First-principles data

SnGeTe2, freestanding sheet, bilayer, parallel stacking, Sn above subsurface Te by GGA-PBEsol -> calculated band gap 0.00 eV
YPtPdIn (P63mc) by GGA-PBEsol -> calculated band gap 0.00 eV
gallium selenide, freestanding sheet, untwisted bilayer, Se over a subsurface Se site of the other layer by HSEsol -> calculated band gap 2.19 eV
Bi2TaNbO8 (P2, #3), superlattice, 1/1 stacking by r²SCAN -> calculated band gap 2.69 eV
HfTiS4 (P-6m2, #187), superlattice, 1/1 stacking by r2SCAN+rVV10 (remark: doubtful: the gap is so narrow that the bands may be crossed or inverted) -> calculated band gap 0.06 eV
TlSnBi (P3m1) by HSE -> calculated band gap 0.00 eV
NbWFe2Co8 (P-4m2, #115), superlattice, 2/2 stacking by HSE -> calculated band gap 0.00 eV
Ge2SnPbC2 (Pmm2), 2 + 2 superlattice by r²SCAN -> calculated band gap 0.00 eV